The (100) facet of WHfO$_{4}$ in P2$_{1}$, no. 4 (14.9 Å slab) was studied in PET-MAD-S 1.6+D3(BJ) (machine-learned potential), where its surface energy σ equals 1.65 J m-2. The (010) facet of Mo$_{3}$W$_{2}$Nb in Amm2, no. 38 (4.5 Å slab) was studied in MACE-MPA-0 (machine-learned potential), where its surface energy σ equals 2.73 J m-2. Within r²SCAN+D3(BJ), TaHfSSe$_{3}$ in Cm, no. 8 is found to have a density of states within about 0.4 eV of the Fermi energy of 0.331 states/eV per atom. The (10$\bar{1}$0) facet of Ga$_{4}$In$_{2}$Au$_{3}$ in P$\bar{3}$m1, no. 164 (7.7 Å slab) was studied in PBE, where its density of states within about 0.2 eV of the Fermi energy equals 0.449 states/eV per atom. Within PBE+D3(BJ), a tellurium dopant on a chlorine site (TeCl) (site 1 of 3) in NbCl$_{4}$ in C2/m, no. 12 (1-in-24 replacement) is found to have a unit cell dimension a of 11.87 Å, a cell parameter along the b axis of 6.835 Å, a length of lattice vector c of 8.218 Å, a ⟨d$_{NN}$⟩ (dopant site, 2-fold coordination) of 2.691 Å and a volume change per atom of 2.089 %. The (11$\bar{2}$0) facet of Ge$_{3}$C in R3m, no. 160 (3.6 Å slab) was studied in r2SCAN (remark: doubtful: it includes the strain energy of another functional's geometry), where its surface energy σ equals 0.54 J m-2. The (10$\bar{1}$0) facet of Sn$_{4}$Cu$_{3}$Au in P$\bar{3}$m1, no. 164 (11.0 Å slab) was studied in PBE, where its work function equals 4.32 eV. Within LDA, a germanium dopant on a tin site (GeSn) in SnCu$_{2}$Ag in P$\bar{6}$m2, no. 187 (1-in-8 replacement) (remark: doubtful: it includes the strain energy of another functional's geometry) is found to have a substitution energy of 0.18 eV. A molybdenum dopant on a tungsten site (MoW) in W$_{2}$B in I4/mcm, no. 140 (1-in-16 doping, with -2% equibiaxial strain parallel to (001)) was studied in PET-OMat-S (machine-learned potential), where its substitution energy equals -0.17 eV. Within HSE06, the (110) facet of PbCl$_{2}$ in Fm$\bar{3}$m, no. 225 (7.3 Å slab) is found to have an E$_{vac}$ − E$_{VBM}$ of 7.15 eV. ordered Hf$_{0.5}$Ti$_{0.5}$O$_{2}$ in C2, no. 5 was studied in MACE-MPA-0+D3(BJ) (machine-learned potential), where its V/N equals 12.9 Å^3/atom. Within optB88-vdW, Co3Ag3Sb2 in P4mm is found to have a density of states within about 0.4 eV of the Fermi energy of 0.906 states/eV per atom, a spin polarization around the Fermi energy of -39.96 % and a largest atomic spin magnetic moment of 1.460 μB.